First-principles data

Formula  Case  Functional  Remark  Result
LiF(100)/KTaO3(100) junction  -  r2SCAN+rVV10 with HSE06 band edges  -  valence band discontinuity ΔEv (positive if higher in the film) -2.76 eV; conduction band discontinuity ΔEc (positive if higher in the film) 5.66 eV
Pt(111)/HfSiO4(100) stack  -  r2SCAN+rVV10  -  interfacial separation 2.01 Å
LaScO3(100) grown on AlAs(110)  -  r2SCAN+rVV10  -  ideal work of separation 1.92 J m⁻²; shortest nearest-neighbour distance across the interface 1.78 Å; interface dipole -1.74 eV
cubic GeTe(110)/ZnGa2O4(110) junction, lattice match 2  -  r2SCAN+rVV10 with HSE06 band edges  -  valence band discontinuity ΔEv (positive if higher in the film) 3.48 eV; conduction band discontinuity ΔEc (positive if higher in the film) -0.653 eV
AlInP2(001) [zincblende (100)]/BiOF(001) junction  -  r2SCAN+rVV10 with HSE06 band edges  -  valence band discontinuity ΔEv (positive if higher in the film) 2.74 eV; conduction band discontinuity ΔEc (positive if higher in the film) 0.725 eV
η2-AlCu  (3 1 -3) surface  r2SCAN  -  surface energy γ 1.41 J m⁻²
ScAl3(111) grown on ThO2(111), lattice match 2  -  r2SCAN+rVV10  -  shortest nearest-neighbour distance across the interface 1.85 Å; interface dipole 1.46 eV
Nb6C5(021) grown on cubic TaN(100)  -  r2SCAN+rVV10  -  ideal work of separation 2.70 J m⁻²; shortest nearest-neighbour distance across the interface 2.12 Å; Φ(film) − Φ(substrate) 0.263 eV
InGaP2(100) [zincblende (110)] grown on CaO(100)  -  r2SCAN+rVV10  -  ideal work of separation 0.551 J m⁻²; shortest nearest-neighbour distance across the interface 2.27 Å; interface dipole 2.28 eV
Y3Ge4(001) grown on InGaN2(100) [wurtzite (11-20)]  -  r2SCAN+rVV10  this method failed a lab check: work of separation  ideal work of separation 2.16 J m⁻²
HfSiO4(101)/Cu3VSe4(110) junction  -  r2SCAN+rVV10 with HSE06 band edges  -  valence band discontinuity ΔEv (positive if higher in the film) -2.64 eV; conduction band discontinuity ΔEc (positive if higher in the film) 2.95 eV
CuS2(110) grown on YScO3(001)  -  r2SCAN+rVV10  this method failed a lab check: work of separation  ideal work of separation 1.36 J m⁻²
Ca3SnO(100) grown on AlN(10-10)  -  r2SCAN+rVV10  -  ideal work of separation 1.65 J m⁻²; shortest nearest-neighbour distance across the interface 1.79 Å; interface dipole -1.36 eV
W(110)/MgAl2O4(001) stack  -  r2SCAN+rVV10  -  interfacial separation 2.37 Å
Cu2CdSiTe4(110) grown on RbHoSe2(10-14)  -  r2SCAN+rVV10  -  ideal work of separation 0.404 J m⁻²; shortest nearest-neighbour distance across the interface 2.34 Å; interface dipole 0.928 eV
InP(111)B grown on WS2(0001)  -  r2SCAN+rVV10  -  ideal work of separation 0.313 J m⁻²; shortest nearest-neighbour distance across the interface 2.88 Å; interface dipole 0.294 eV